Computed values

Neutral Al on the Ga site (Al<sub>Ga</sub>) in scandium gallium aluminum nitride (ScGaAl<sub>2</sub>N<sub>4</sub>) (P3m1) (32-atom supercell, referenced to the pure elements) was studied in DFT-LDA (remark: doubtful: it includes the strain energy of another functional's geometry), where its formation energy equals -1.9 eV.
A neutral Ti monovacancy (v<sub>Ti</sub>) (site 1 of 2) in tungsten titanium vanadium oxide (WTi<sub>2</sub>VO<sub>8</sub>) (Cmm2) (24-atom supercell, referenced to the pure elements) was studied in DFT-LDA (remark: doubtful: it includes the strain energy of another functional's geometry), where its formation energy equals 5.4 eV.
Within r2SCAN meta-GGA, neutral As on the Ca site (As<sub>Ca</sub>) in calcium palladium arsenide (CaPd<sub>2</sub>As<sub>2</sub>) (I4/mmm) (25-atom supercell, referenced to the pure elements) is found to have a formation energy of 3.9 eV.
Within PBE+D3(BJ), a neutral S monovacancy (V<sub>S</sub>) (site 4 of 4) in ordered W<sub>0.5</sub>Mo<sub>0.5</sub>S<sub>2</sub> (R3m) (24-atom supercell, referenced to the pure elements) is found to have a formation energy of 3.3 eV.
Within GGA-PBEsol, a neutral S-on-N antisite in In2NS (R-3m) (28-atom cell, from the pure elements) (remark: doubtful: it includes the strain energy of another functional's geometry) is found to have a formation energy of -1.2 eV.
A neutral Ge monovacancy (V<sub>Ge</sub>) (next to 3 Ge and 1 Sn) in ordered Sn<sub>0.25</sub>Ge<sub>0.75</sub> (P6<sub>3</sub>mc) (Ge-rich limit, 32-atom supercell) was studied in GGA-PBEsol (remark: doubtful: it includes the strain energy of another functional's geometry), where its formation energy equals 2.0 eV.
A neutral Ba interstitial (Ba<sub>i</sub>) in cubic ZrBaO<sub>3</sub> (Pm-3m) (40-atom supercell, referenced to the pure elements) was studied in PET-OMat-S (machine-learned potential), where its formation energy equals 9.3 eV.
A neutral As interstitial in wurtzite AlAs (P63mc) (48-atom cell, As-rich) was studied in GGA-PBE, where its formation energy equals 2.8 eV.
A neutral Pb monovacancy (V<sub>Pb</sub>) in cesium lead bromide (CsPbBr<sub>3</sub>) (I4/mcm) (30-atom supercell, referenced to the pure elements) was studied in MACE-MPA-0 (machine-learned potential), where its formation energy equals 3.0 eV.
Within GGA-PBE, a neutral Si monovacancy (V<sub>Si</sub>) (site 5 of 8) in GeSi<sub>2</sub> (P3m1) (Ge-rich limit, 48-atom supercell) is found to have a formation energy of 3.0 eV.
A neutral O monovacancy (V<sub>O</sub>) (5-fold site) in LiCsSO<sub>4</sub> (P6<sub>3</sub>) (28-atom supercell, referenced to the pure elements) was studied in GGA-PBE, where its formation energy equals 3.1 eV.
Within PET-OMat-S (machine-learned potential), a neutral Mg monovacancy (V<sub>Mg</sub>) in ordered Mg<sub>0.5</sub>Cd<sub>0.5</sub>Te (P3m1) (36-atom supercell, referenced to the pure elements) is found to have a formation energy of 3.1 eV.
A neutral O monovacancy (V<sub>O</sub>) (site 2 of 3) in lead titanium tin oxide (Pb<sub>2</sub>TiSnO<sub>6</sub>) (I4mm) (30-atom supercell, referenced to the pure elements) was studied in DFT-LDA (remark: doubtful: it includes the strain energy of another functional's geometry), where its formation energy equals 3.2 eV.
Within r²SCAN+D4, neutral S on the Hg site (S<sub>Hg</sub>) (site 2 of 2) in ordered Cd<sub>0.6</sub>Hg<sub>0.4</sub>S (R3m) (30-atom supercell, referenced to the pure elements) (remark: doubtful: it includes the strain energy of another functional's geometry) is found to have a formation energy of 2.2 eV.
Within MACE-MPA-0 (machine-learned potential), a neutral As interstitial in In4Sb3As (P-43m) (32-atom cell, from the pure elements) is found to have a formation energy of 1.4 eV.
A neutral Ge monovacancy (V<sub>Ge</sub>) (site 4 of 5) in ordered Si<sub>0.5</sub>Ge<sub>2.5</sub>N<sub>4</sub> (Pm) (28-atom supercell, referenced to the pure elements) was studied in r2SCAN meta-GGA (remark: doubtful: it includes the strain energy of another functional's geometry), where its formation energy equals 9.4 eV.